Computed values

compound; space group; functional; result
Ag2PdY3; P4/mmm; DFT (r2SCAN); "nearest-neighbour Y–Pd distance 3.05 Å; nearest-neighbour Y–Ag distance 3.12 Å"
Sn2RuSr; P21/m; DFT (r2SCAN); "nearest-neighbour Ru–Sn distance 2.58 Å; nearest-neighbour Sr–Sn distance 3.45 Å"
La4NS3; Cmmm; DFT (r2SCAN); "nearest-neighbour La–N distance 2.68 Å; nearest-neighbour La–S distance 2.88 Å"
InCeCaCl6; P-31c; r2SCAN+U; "nearest-neighbour Ca–Cl distance 2.74 Å; nearest-neighbour Ce–Cl distance 2.78 Å; nearest-neighbour In–Cl distance 3.21 Å"
AlInSr3O6; R-3c; DFT (r2SCAN); "nearest-neighbour Al–O distance 1.95 Å; nearest-neighbour In–O distance 2.20 Å; nearest-neighbour Sr–O distance 2.53 Å"
C15 Os2Np; -; DFT (r2SCAN); "Os–Os nearest-neighbor distance 2.67 Å; nearest-neighbour Np–Os distance 3.13 Å"
NpBa2Li2S5; C2/m; DFT (r2SCAN); "nearest-neighbour Li–S distance 2.34 Å; nearest-neighbour Np–S distance 2.64 Å; nearest-neighbour Ba–S distance 3.10 Å"
ZnAgGdP2; P3m1; DFT (r2SCAN); "nearest-neighbour Ag–P distance 2.52 Å; nearest-neighbour Zn–P distance 2.52 Å; nearest-neighbour Gd–P distance 2.82 Å"
Nb4TaSc; P-1; DFT (r2SCAN); "Nb–Nb nearest-neighbor distance 2.54 Å; nearest-neighbour Ta–Nb distance 2.81 Å; nearest-neighbour Sc–Nb distance 2.89 Å"
AgBa7Sb2O2; I4/mmm; r2SCAN+rVV10; "nearest-neighbour Ba–O distance 2.66 Å; nearest-neighbour Ba–Sb distance 3.49 Å; nearest-neighbour Ba–Ag distance 3.76 Å"
Co2NbB; P21/c; DFT (r2SCAN); "nearest-neighbour Co–B distance 2.08 Å; nearest-neighbour Nb–B distance 2.44 Å"
CoSbS2; R-3m; DFT (r2SCAN); "nearest-neighbour Co–S distance 2.25 Å; nearest-neighbour Sb–S distance 2.73 Å"
Sr2GaSnTe5; Cmc21; r2SCAN+rVV10; "nearest-neighbour Ga–Te distance 2.59 Å; nearest-neighbour Sn–Te distance 2.87 Å; nearest-neighbour Sr–Te distance 3.32 Å"
GaNaFr2Cl6; Fm-3m; r2SCAN+rVV10; "nearest-neighbour Ga–Cl distance 2.38 Å; nearest-neighbour Na–Cl distance 2.78 Å; nearest-neighbour Fr–Cl distance 3.66 Å"
CrMg2F6; P42/mnm; r2SCAN+U; "nearest-neighbour Mg–F distance 1.95 Å; nearest-neighbour Cr–F distance 2.00 Å"
NpAg2Rb2Se4; C2/m; r2SCAN+rVV10; "nearest-neighbour Ag–Se distance 2.63 Å; nearest-neighbour Np–Se distance 2.84 Å; nearest-neighbour Rb–Se distance 3.45 Å"
Sn4Pt2Ru; R-3m; DFT (r2SCAN); "nearest-neighbour Pt–Sn distance 2.66 Å; nearest-neighbour Ru–Sn distance 2.73 Å"
Ga5Sc4Si2; P2/m; DFT (r2SCAN); "Si–Si nearest-neighbor distance 2.29 Å; nearest-neighbour Ga–Si distance 2.42 Å; Ga–Ga nearest-neighbor distance 2.59 Å; nearest-neighbour Sc–Si distance 2.77 Å"
In6Ni3La; Pmmn; DFT (r2SCAN); "nearest-neighbour Ni–In distance 2.56 Å; nearest-neighbour La–In distance 3.33 Å"
ErHo2Rb3O6; C2/m; DFT (r2SCAN); "nearest-neighbour Er–O distance 2.28 Å; nearest-neighbour Ho–O distance 2.30 Å; nearest-neighbour Rb–O distance 2.90 Å"
FeFrP; C2/m; r2SCAN+rVV10; "nearest-neighbour Fe–P distance 2.32 Å; nearest-neighbour Fr–P distance 3.52 Å"
ZrYAs2; P4/mmm; DFT (r2SCAN); "nearest-neighbour Y–As distance 2.81 Å; nearest-neighbour Zr–As distance 2.81 Å"
Cd2Tl2TeO6; C2/m; DFT (r2SCAN); "nearest-neighbour Te–O distance 1.95 Å; nearest-neighbour Cd–O distance 2.31 Å; nearest-neighbour Tl–O distance 2.75 Å"
MgTe; P63/m; r2SCAN+rVV10; nearest-neighbour Mg–Te distance 2.76 Å